## Al4Co6NiCu [I4/mmm, No. 139]
DFT (r2SCAN) results
remark: doubtful: the cells may be in different spin or electronic states, so their differences needn't come from the stated change
volume per atom: 11.3 Å3/atom

## HfSrB2C2 [P-3m1, No. 164]
DFT-PBEsol results
volume per atom: 10.2 Å3/atom